formula	symmetry	method	remark	net magnetic moment μ [μB/atom]
Tm4Ir7Ge6	Im-3m	r2SCAN meta-GGA	4f moments left out	0.00